First-principles data

Y,Ge-codoped polar orthorhombic (Pca2_1) Hf₀.₅Zr₀.₅O₂ with Y on 6.25% and Ge on 3.12% of the cation sites and compensating vacancies on 1.56% of the O sites, unstressed, a single quasi-random Zr₁₅Hf₁₄Y₂GeO₆₃ supercell, uniform P reversal in which polar and spacer layers trade places by LDA (remark: the same calculation in r2SCAN+rVV10 missed its lab check; real films switch at far lower fields) → intrinsic coercive field from the path's steepest slope (forward) 9.1 MV/cm, intrinsic coercive field from the path's steepest slope (backward) 7.1 MV/cm
Al,Ti-codoped polar orthorhombic (Pca2_1) HfO₂ with Al on 6.25% and Ti on 3.12% of the cation sites and compensating vacancies on 1.56% of the O sites, zero pressure, single Hf₂₉Al₂TiO₆₃ SQS realization, uniform (no nucleation or domain walls) switching through the tetragonal phase by r2SCAN+rVV10 (remark: this method missed its lab check; the tetragonal structure is distorted; real films switch at far lower fields) → intrinsic coercive field from the path's steepest slope (forward) 11.9 MV/cm, intrinsic coercive field from the path's steepest slope (backward) 10.8 MV/cm
Pca2₁ HfO₂ with 6.25% Sn on the cation sites, zero pressure, single Hf₃₀Sn₂O₆₄ SQS realization, uniform (no nucleation or domain walls) switching through the tetragonal phase by LDA (remark: the same calculation in r2SCAN+rVV10 missed its lab check; real films switch at far lower fields) → intrinsic coercive field from the path's steepest slope (forward) 17.7 MV/cm, intrinsic coercive field from the path's steepest slope (backward) 19.2 MV/cm
polar orthorhombic (Pca21) HfO₂ with Sr on 3.12% of the cation sites and compensating vacancies on 1.56% of the O sites, uniform cation-plane-crossing switching path through Pbcm (oxygen crosses), (111) film, ε_biax = +2%, one quasirandom Hf₃₁SrO₆₃ cell by LDA (remark: the same calculation in r2SCAN+rVV10 missed its lab check; real films switch at far lower fields) → intrinsic coercive field from the path's steepest slope (forward) 21.7 MV/cm, intrinsic coercive field from the path's steepest slope (backward) 19.2 MV/cm
Y,Sc-codoped polar orthorhombic (Pca2_1) HfO₂ with Y on 6.25% and Sc on 6.25% of the cation sites and compensating vacancies on 3.12% of the O sites, zero pressure, single Hf₂₈Y₂Sc₂O₆₂ SQS realization, uniform (no nucleation or domain walls) switching through the tetragonal phase by LDA (remark: the same calculation in r2SCAN+rVV10 missed its lab check; real films switch at far lower fields) → intrinsic coercive field from the path's steepest slope (forward) 9.1 MV/cm, intrinsic coercive field from the path's steepest slope (backward) 6.0 MV/cm
wurtzite Al₀.₈₃Sc₀.₁₇N containing 2.08 at.% yttrium relative to total cations, σ = 0, Al₃₉Sc₈YN₄₈ SQS (one configuration), homogeneous P reversal, wurtzite → h-BN-like → inverted wurtzite by r2SCAN+rVV10 (remark: this method missed its lab check; real films switch at far lower fields) → intrinsic coercive field from the path's steepest slope (forward) 20.9 MV/cm, intrinsic coercive field from the path's steepest slope (backward) 21.1 MV/cm
HfO₂, polar orthorhombic phase (Pca21), (111)-oriented film under +3% epitaxial (biaxial) strain, coherent polarization switching through the tetragonal phase by r²SCAN (remark: the same calculation in r2SCAN+rVV10 missed its lab check; the tetragonal structure is no minimum here, so the path may pass by others; real films switch at far lower fields) → intrinsic coercive field from the path's steepest slope (forward) 12.5 MV/cm, intrinsic coercive field from the path's steepest slope (backward) 13.2 MV/cm
wurtzite AlN with 4.17% Mg and 2.08% V on the cation sublattice, σ = 0, Al₄₅Mg₂VN₄₈ SQS (one configuration), homogeneous P reversal, wurtzite → h-BN-like → inverted wurtzite by GGA-PBEsol (remark: the same calculation in r2SCAN+rVV10 missed its lab check; real films switch at far lower fields) → intrinsic coercive field from the path's steepest slope (forward) 24.4 MV/cm, intrinsic coercive field from the path's steepest slope (backward) 24.3 MV/cm
La,Y-codoped polar orthorhombic (Pca2_1) Hf₀.₅Zr₀.₅O₂ with La on 6.25% and Y on 6.25% of the cation sites and compensating vacancies on 3.12% of the O sites, stress-free, one Hf₁₄Zr₁₄La₂Y₂O₆₂ SQS, homogeneous ferroelectric reversal, oxygen shifting across the cation planes via the Pbcm phase by r²SCAN (remark: the same calculation in r2SCAN+rVV10 missed its lab check; real films switch at far lower fields) → intrinsic coercive field from the path's steepest slope (forward) 18.3 MV/cm, intrinsic coercive field from the path's steepest slope (backward) 31.6 MV/cm
polar orthorhombic (Pca21) ZrO2 with Sr on 3.12% of the cation sites and compensating vacancies on 1.56% of the O sites, (111) film at 0% biaxial strain, one quasi-random Zr31SrO63 cell, uniform polarization reversal through the tetragonal structure by r²SCAN (remark: the same calculation in r2SCAN+rVV10 missed its lab check; real films switch at far lower fields) → intrinsic coercive field from the path's steepest slope (forward) 8.2 MV/cm, intrinsic coercive field from the path's steepest slope (backward) 4.9 MV/cm
polar orthorhombic (Pca21) Hf0.5Zr0.5O2 with Ti on 6.25% of the cation sites, (111) film at -2% biaxial strain, one quasi-random Hf15Zr15Ti2O64 cell, uniform polarization reversal with the polar and spacer layers swapping roles by GGA-PBEsol (remark: the same calculation in r2SCAN+rVV10 missed its lab check; real films switch at far lower fields) → intrinsic coercive field from the path's steepest slope (forward) 10.7 MV/cm, intrinsic coercive field from the path's steepest slope (backward) 10.3 MV/cm
wurtzite AlN with 25% Mg and 12.5% Ta on the cation sublattice, (0001) layer under equibiaxial strain of +3%, one Al₃₀Mg₁₂Ta₆N₄₈ special quasi-random cell, domain-wall-free polarity inversion through the h-BN-like layered structure by GGA-PBEsol (remark: the same calculation in r2SCAN+rVV10 missed its lab check; real films switch at far lower fields) → intrinsic coercive field from the path's steepest slope (forward) 4.1 MV/cm, intrinsic coercive field from the path's steepest slope (backward) 3.3 MV/cm
Lu,Ta-codoped polar orthorhombic Hf₀.₅Zr₀.₅O₂ (Pca2₁) with 6.25% Lu and 6.25% Ta on the cation sites, zero pressure, single Hf₁₄Zr₁₄Lu₂Ta₂O₆₄ SQS realization, uniform (no nucleation or domain walls) switching through the tetragonal phase by LDA (remark: the same calculation in r2SCAN+rVV10 missed its lab check; real films switch at far lower fields) → intrinsic coercive field from the path's steepest slope (forward) 13.9 MV/cm, intrinsic coercive field from the path's steepest slope (backward) 14.1 MV/cm
polar orthorhombic (Pca21) HfO2 with Mg on 3.12% of the cation sites and compensating vacancies on 1.56% of the O sites, (111) film at -3% biaxial strain, one quasi-random Hf31MgO63 cell, uniform polarization reversal with oxygen crossing the cation planes, through Pbcm by GGA-PBEsol (remark: the same calculation in r2SCAN+rVV10 missed its lab check; real films switch at far lower fields) → intrinsic coercive field from the path's steepest slope (forward) 16.0 MV/cm, intrinsic coercive field from the path's steepest slope (backward) 17.1 MV/cm
La,Ga-codoped polar orthorhombic (Pca2_1) ZrO₂ with La on 3.12% and Ga on 3.12% of the cation sites and compensating vacancies on 1.56% of the O sites, unstressed, a single quasi-random Zr₃₀LaGaO₆₃ supercell, uniform P reversal in which polar and spacer layers trade places by GGA-PBEsol (remark: the same calculation in r2SCAN+rVV10 missed its lab check; real films switch at far lower fields) → intrinsic coercive field from the path's steepest slope (forward) 8.9 MV/cm, intrinsic coercive field from the path's steepest slope (backward) 6.0 MV/cm
Mg-substituted wurtzite ZnO (25% of all cation sites) with substitution limited to every second c-plane cation layer, stress-free Zn₃₆Mg₁₂O₄₈ supercell, coherent polarization reversal via the layered hexagonal structure by GGA-PBEsol (remark: the same calculation in r2SCAN+rVV10 missed its lab check; real films switch at far lower fields) → intrinsic coercive field from the path's steepest slope (forward) 14.7 MV/cm, intrinsic coercive field from the path's steepest slope (backward) 14.8 MV/cm